Computed values

## amorphous gallium-zinc oxide (1:5 Ga:Zn), O atom (bonded to 1 Ga and 2 Zn; 3.02 Å from the defect) at an O vacancy (charge +2; the missing O was bonded to 1 Ga and 3 Zn; nearest metals Zn at 1.8 Å, Zn at 2.1 Å, Zn at 2.3 Å, Ga at 2.5 Å and Zn at 3.2 Å)
r²SCAN results
remark: such values missed their lab check; a learned potential made the glass
¹⁷O NMR quadrupolar coupling parameter C_Q: 4.66 MHz
η (EFG): 0.68

## amorphous gallium-zinc oxide (2:1 Ga:Zn), O atom (bonded to 2 Ga and 1 Zn; 2.78 Å from the defect) at an O vacancy holding one H (charge +1; as H on metal; the missing O was bonded to 2 Ga and 1 Zn; nearest metals Ga at 1.8 Å, Zn at 2.1 Å, Ga at 2.7 Å, Ga at 3.6 Å and Ga at 3.6 Å)
r²SCAN results
remark: such values missed their lab check; a learned potential made the glass
¹⁷O NMR quadrupolar coupling parameter C_Q: 5.51 MHz
η (EFG): 0.65

## amorphous In-Ga-Zn oxide (In:Ga:Zn = 2:3:1), O atom (bonded to 2 In and 1 Ga; 2.52 Å from the defect) at an O vacancy holding two H (charge 0; as two H on metals; the missing O was bonded to 1 In, 2 Ga and 1 Zn; nearest metals Ga at 2.0 Å, Ga at 2.2 Å, In at 2.3 Å, Zn at 2.8 Å and Ga at 3.4 Å)
HSE06 on r²SCAN geometries results
remark: such values missed their lab check; a learned potential made the glass
¹⁷O NMR quadrupolar coupling parameter C_Q: 3.55 MHz

## amorphous 1:3:6 indium-gallium-zinc oxide, O atom (bonded to 3 In and 1 Zn; 3.78 Å from the defect) at an O vacancy holding one H (charge -1; as H on metal; the missing O was bonded to 1 Ga and 3 Zn; nearest metals Zn at 1.5 Å, Ga at 1.7 Å, Zn at 2.0 Å, Zn at 2.3 Å and Ga at 3.5 Å)
r²SCAN results
remark: such values missed their lab check; a learned potential made the glass; metals trap two of the electrons, and in HSE06 such forms are almost never as stable as charge +1
¹⁷O NMR quadrupolar coupling parameter C_Q: 4.13 MHz
η (EFG): 0.46

## amorphous indium-zinc oxide (1:2 In:Zn), O atom (bonded to 2 In and 2 Zn at 1.94 to 2.44 Å), pristine structure from quench run 6
r²SCAN with semicore states results
remark: such values missed their lab check; a learned potential made the glass
¹⁷O NMR quadrupolar coupling parameter C_Q: 2.80 MHz

## amorphous 3:2:1 indium-gallium-zinc oxide, O atom (bonded to 1 In and 2 Ga; 2.76 Å from the defect) at an O vacancy (charge 0; the missing O was bonded to 1 In and 2 Ga; nearest metals Ga at 1.5 Å, In at 1.9 Å, Ga at 2.2 Å, Ga at 3.4 Å and Ga at 3.5 Å)
HSE06 on r²SCAN geometries results
remark: such values missed their lab check; a learned potential made the glass
¹⁷O NMR quadrupolar coupling parameter C_Q: 4.46 MHz

## amorphous indium-gallium oxide (1:2 In:Ga), O atom (bonded to 2 In and 1 Ga; 3.75 Å from the defect) at interstitial H (charge -1; as H on metal; nearest metals In at 1.8 Å, In at 1.9 Å, Ga at 2.6 Å, Ga at 3.0 Å and Ga at 3.1 Å)
r²SCAN results
remark: such values missed their lab check; a learned potential made the glass; usually not the lowest form at this charge; includes a lasting rearrangement of the glass
¹⁷O NMR quadrupolar coupling parameter C_Q: 5.24 MHz
η (EFG): 0.38

## amorphous In-Ga oxide (In:Ga = 1:5), O atom (bonded to 4 Ga; 3.13 Å from the defect) at an O vacancy holding two H (charge +2; as one H on metal and a hydroxyl; the missing O was bonded to 3 Ga; nearest metals Ga at 1.9 Å, Ga at 1.9 Å, Ga at 3.1 Å, Ga at 3.8 Å and Ga at 3.9 Å)
r²SCAN results
remark: such values missed their lab check; a learned potential made the glass
¹⁷O NMR quadrupolar coupling parameter C_Q: -2.25 MHz
η (EFG): 0.57

## a-InGaZnO4, O atom (bonded to 3 Ga; 2.63 Å from the defect) at an O vacancy holding one H (charge -1; as H on metal; the missing O was bonded to 1 In, 2 Ga and 1 Zn; nearest metals Zn at 1.9 Å, Ga at 1.9 Å, In at 2.5 Å, Ga at 2.9 Å and Ga at 3.1 Å)
HSE06 on r²SCAN geometries results
remark: such values missed their lab check; a learned potential made the glass; it may ionize in a larger cell; metals trap two of the electrons, and in HSE06 such forms are almost never as stable as charge +1; includes a lasting rearrangement of the glass
¹⁷O NMR quadrupolar coupling parameter C_Q: 5.72 MHz

## amorphous Ga-Zn oxide (Ga:Zn = 1:2), O atom (bonded to 1 Ga and 2 Zn; 3.27 Å from the defect) at an O vacancy holding one H (charge -1; as H on metal; the missing O was bonded to 4 Zn; nearest metals Zn at 1.7 Å, Zn at 2.0 Å, Zn at 2.3 Å, Zn at 2.7 Å and Zn at 3.3 Å)
LAK on r²SCAN geometries results
remark: such values missed their lab check; a learned potential made the glass; it may ionize in a larger cell; metals trap two of the electrons, and in HSE06 such forms are almost never as stable as charge +1; includes a lasting rearrangement of the glass
¹⁷O NMR quadrupolar coupling parameter C_Q: 5.05 MHz

## amorphous 1:1:2 indium-gallium-zinc oxide, O atom (bonded to 4 Zn; 3.84 Å from the defect) at an O vacancy with one H 2.1 Å away (charge -1; as H on metal; the missing O was bonded to 1 Ga and 3 Zn; the metals nearest to the vacant site are Ga at 1.5 Å, Zn at 1.7 Å, Zn at 1.8 Å, Zn at 2.0 Å and Zn at 3.3 Å)
LAK on r²SCAN geometries results
remark: such values missed their lab check; a learned potential made the glass; it may ionize in a larger cell; metals trap two of the electrons, and in HSE06 such forms are almost never as stable as charge +1
¹⁷O NMR quadrupolar coupling parameter C_Q: 2.63 MHz

## amorphous gallium-zinc oxide (5:1 Ga:Zn), O atom (bonded to 3 Ga; to 3 Ga and 1 Zn without the defect; 2.64 Å from the defect) at interstitial H (charge +1; as a hydroxyl; nearest metals Ga at 2.3 Å, Ga at 2.5 Å, Zn at 2.6 Å, Ga at 2.6 Å and Zn at 3.1 Å)
HSE06 on r²SCAN geometries results
remark: such values missed their lab check; a learned potential made the glass
¹⁷O NMR quadrupolar coupling parameter C_Q: 3.84 MHz

## amorphous indium-zinc oxide (5:1 In:Zn), O atom (bonded to 4 In at 2.13 to 2.37 Å), pristine structure from quench run 7
r²SCAN with semicore states results
remark: such values missed their lab check; a learned potential made the glass
¹⁷O NMR quadrupolar coupling parameter C_Q: 1.95 MHz

## amorphous indium-zinc oxide (2:1 In:Zn), O atom (bonded to 4 In; 3.55 Å from the defect) at an O vacancy holding two H (charge 0; as two H on metals; the missing O was bonded to 2 In and 2 Zn; nearest metals Zn at 2.1 Å, In at 2.3 Å, In at 2.5 Å, In at 3.0 Å and Zn at 3.3 Å)
HSE06 on r²SCAN geometries results
remark: such values missed their lab check; a learned potential made the glass; includes a lasting rearrangement of the glass; the sign means little, as η is near 1
¹⁷O NMR quadrupolar coupling parameter C_Q: 1.22 MHz

## amorphous indium-gallium oxide (3:1 In:Ga), O atom (bonded to 3 In and 1 Ga; 3.52 Å from the defect) at interstitial H (charge +1; as a hydroxyl; nearest metals In at 2.4 Å, In at 2.4 Å, In at 2.8 Å, In at 2.9 Å and In at 2.9 Å)
LAK on r²SCAN geometries results
remark: such values missed their lab check; a learned potential made the glass
¹⁷O NMR quadrupolar coupling parameter C_Q: 2.55 MHz

## amorphous indium-gallium oxide (2:1 In:Ga), O atom (neighbours Ga at 1.84 Å (which has 4 O), In at 2.12 Å (6 O), In at 2.15 Å (5 O); 3.04 Å from the defect) at interstitial H (charge -1; as H on metal; nearest metals In at 1.7 Å, In at 2.7 Å, In at 2.9 Å, In at 3.3 Å and In at 3.4 Å)
HSE06 on r²SCAN geometries results
remark: such values missed their lab check; a learned potential made the glass; usually not the lowest form at this charge; includes a lasting rearrangement of the glass
¹⁷O NMR quadrupolar coupling parameter C_Q: 5.19 MHz
η (EFG): 0.41

## amorphous 3:1:1 indium-gallium-zinc oxide, O atom (bonded to 3 In and 1 Ga; 2.77 Å from the defect) at interstitial H (charge -1; as H on metal; nearest metals Zn at 1.6 Å, In at 2.3 Å, In at 2.6 Å, Zn at 3.7 Å and Ga at 3.7 Å)
r²SCAN results
remark: such values missed their lab check; a learned potential made the glass; usually not the lowest form at this charge; includes a lasting rearrangement of the glass
¹⁷O NMR quadrupolar coupling parameter C_Q: -1.72 MHz
η (EFG): 0.14

## amorphous In-Ga-Zn oxide (In:Ga:Zn = 2:1:1), O atom (bonded to 1 In and 2 Ga; 3.47 Å from the defect) at an O vacancy with one H 3.7 Å away (charge -1; as H on metal; the missing O was bonded to 1 In, 1 Ga and 1 Zn; the metals nearest to the vacant site are In at 2.2 Å, In at 2.6 Å, Ga at 3.3 Å, Zn at 3.6 Å and Ga at 3.8 Å)
LAK on r²SCAN geometries results
remark: such values missed their lab check; a learned potential made the glass; it may ionize in a larger cell; metals trap two of the electrons, and in HSE06 such forms are almost never as stable as charge +1; includes a lasting rearrangement of the glass
¹⁷O NMR quadrupolar coupling parameter C_Q: 5.50 MHz

## amorphous Ga-Zn oxide (Ga:Zn = 1:1), O atom (bonded to 1 Ga and 3 Zn; 2.82 Å from the defect) at interstitial H (charge -1; as H on metal; nearest metals Zn at 1.6 Å, Zn at 2.0 Å, Zn at 3.2 Å, Ga at 3.2 Å and Zn at 3.5 Å)
r²SCAN results
remark: such values missed their lab check; a learned potential made the glass; usually not the lowest form at this charge
¹⁷O NMR quadrupolar coupling parameter C_Q: -3.94 MHz
η (EFG): 0.39

## amorphous Ga2O3, O atom (bonded to 3 Ga; 3.81 Å from the defect) at interstitial H (charge +1; as a hydroxyl; nearest metals Ga at 2.4 Å, Ga at 2.4 Å, Ga at 2.5 Å, Ga at 2.5 Å and Ga at 2.6 Å)
LAK on r²SCAN geometries results
remark: such values missed their lab check; a learned potential made the glass
¹⁷O NMR quadrupolar coupling parameter C_Q: 5.47 MHz

## amorphous 10:1:1 indium-gallium-zinc oxide, O atom (bonded to 1 In, 1 Ga and 1 Zn; to 2 In, 1 Ga and 1 Zn without the defect; 2.29 Å from the defect) at an O vacancy with one H 3.3 Å away (charge -1; as H on metal; the missing O was bonded to 2 Ga and 1 Zn; the metals nearest to the vacant site are Ga at 1.6 Å, In at 2.0 Å, Ga at 2.2 Å, Zn at 3.3 Å and In at 3.7 Å)
LAK on r²SCAN geometries results
remark: such values missed their lab check; a learned potential made the glass; it may ionize in a larger cell; metals trap two of the electrons, and in HSE06 such forms are almost never as stable as charge +1; includes a lasting rearrangement of the glass
¹⁷O NMR quadrupolar coupling parameter C_Q: -5.65 MHz

## amorphous 2:1:3 indium-gallium-zinc oxide, O atom (bonded to 2 In, 1 Ga and 1 Zn; to 3 In and 1 Zn without the defect; 2.48 Å from the defect) at interstitial H (charge -1; as a hydroxyl; nearest metals Zn at 2.5 Å, In at 2.7 Å, Zn at 2.7 Å, Zn at 2.8 Å and In at 3.1 Å)
r²SCAN results
remark: such values missed their lab check; a learned potential made the glass; metals trap two of the electrons, and in HSE06 such forms are almost never as stable as charge +1; includes a lasting rearrangement of the glass
¹⁷O NMR quadrupolar coupling parameter C_Q: -1.66 MHz
η (EFG): 0.54

## amorphous 5:1:6 indium-gallium-zinc oxide, O atom (bonded to 2 In and 2 Zn; 3.17 Å from the defect) at an O vacancy holding one H (charge -1; as H on metal; the missing O was bonded to 2 In and 2 Zn; nearest metals Zn at 2.0 Å, In at 2.0 Å, Zn at 2.2 Å, In at 2.4 Å and Zn at 3.1 Å)
LAK on r²SCAN geometries results
remark: such values missed their lab check; a learned potential made the glass; it may ionize in a larger cell; metals trap two of the electrons, and in HSE06 such forms are almost never as stable as charge +1
¹⁷O NMR quadrupolar coupling parameter C_Q: -2.10 MHz

## amorphous 1:4:1 indium-gallium-zinc oxide, O atom (bonded to 2 Ga and 1 Zn at 1.82 to 2.08 Å), pristine structure from quench run 8
LAK on r²SCAN geometries results
remark: such values missed their lab check; a learned potential made the glass; the sign means little, as η is near 1
¹⁷O NMR quadrupolar coupling parameter C_Q: -3.64 MHz